DFT results

Q: What does LAK on r2SCAN geometries give for an O atom (bonded to 2 Ga and 1 Zn; 3.72 Å from the defect) at an O vacancy holding two H (charge 0; as two H on metals; the missing O was bonded to 3 Ga; nearest metals Ga at 1.9 Å, Ga at 2.0 Å, Ga at 2.4 Å, Ga at 3.3 Å and Ga at 3.4 Å) in amorphous Ga-Zn mixed oxide with a molar Ga-to-Zn ratio of 2:1 (remark: such values missed their lab check; a learned potential made the glass)?
A: The quadrupole coupling C_Q of ¹⁷O is 5.99 MHz.

Task: estimate the r2SCAN-D4/SMD//B3LYP-D4 result for HF2⁻-induced Si–C bond scission in Si(OSiH3)2(OH)–CH3 (low-k OSG cluster model) in aqueous solution (3 additional explicit H₂O, etchant at 1 mol L⁻¹, alternative pathway (associative) rather than the lowest found) (remark: this method missed its lab check).
Answer: Gibbs energy barrier at 25 °C (largest rise from the reactants or any minimum reached first) 146.3 kJ/mol

Q: What does harmonic transition-state theory on rev-vdW-DF2 give for the bond scission of adsorbed SiH3SiH that gives SiH3* and SiH* on Si-terminated C54-type TiSi2(111) (remark: this method missed its lab check on barriers; the saddle has no imaginary mode on a rigid slab)?
A: The log10 of the forward rate constant in s⁻¹ (200 °C) is 8.9, the log10 of the forward rate constant in s⁻¹ (300 °C) is 9.4, the log10 of the forward rate constant in s⁻¹ (400 °C) is 9.7 and the log10 of the backward rate constant in s⁻¹ (300 °C, per site at unit coverages) is 9.5.

Task: estimate the r2SCAN-D4//ωB97X-D3(BJ) result for gaseous SiHClI (name: chloroiodosilyl radical).
Answer: adiabatic ionization energy 7.68 eV